non-crystalline InGaZnO4, Zn atom (bonded to 4 O; 3.94 Å from the defect) at interstitial H (charge -1; as a hydroxyl; nearest metals Zn at 2.4 Å, Ga at 2.5 Å, Ga at 2.7 Å, Zn at 2.9 Å and Zn at 2.9 Å) by r²SCAN (remark: such values missed their lab check; a learned potential made the glass; it may ionize in a larger cell; metals trap two of the electrons, and in HSE06 such forms are almost never as stable as charge +1) => quadrupole coupling C_Q of ⁶⁷Zn 20.5 MHz, field-gradient asymmetry η 0.62